DFT results

## aqueous-phase scission of the Si-O linkage by OH⁻ in the Si(CH3)(OH)2-OSiH3 cluster representing an organosilicate low-κ dielectric, no additional explicit waters, 1 M etchant, associative pathway
ωB97M-V/SMD//B3LYP-D4 results
remark: this method missed its lab check; with so few waters the barrier may be far off
gas-phase electronic energy component of the Gibbs free energy of activation at 25 °C: 28.9 kJ/mol
continuum solvation correction ΔΔG_solv to the free-energy barrier at 25 °C: 22.3 kJ/mol
ΔZPE‡ at 25 °C: 0.1 kJ/mol
thermal enthalpy contribution to the Gibbs free energy of activation at 25 °C: -3.1 kJ/mol
−TΔ‡S (25 °C): 8.1 kJ/mol

## CuAu-type InGaAs2, C-C pair (C(As)–C(As)), ordered alloy, lowest-energy configuration for each charge state
r2SCAN meta-GGA results
remark: the pair may not be bound; not checked against measurements
transition level ε(+2/-2) measured from the VBM: 0.23 eV
pressure coefficient of ε(+2/-2) − E_V: -80 meV/GPa
pressure coefficient of the energy separation from the (+2/-2) level up to the CBM: 176 meV/GPa